DFT results

short-circuited Mo(110)/wurtzite Al₀.₆₇Sc₀.₃₃N(0001)/Mo(110) capacitor, 8 cation planes thick, ordered alloy with zigzag chains of the rarer cation, bcc Mo strained to fit the film, abrupt single-domain model, with 1/3 N added for each outermost cation at its top interface, polarized toward the top interface, at the interface that the polarization points toward / r2SCAN+rVV10 (remark: not checked against measurements) / areal density of contacts between aluminum in the film and molybdenum in the electrode 9.6 per nm² / minimum d(Al–Mo) across the interface (film Al, electrode Mo) 2.98 angstrom / ⟨d⟩ of Al(film)–Mo(electrode) contacts 3.11 angstrom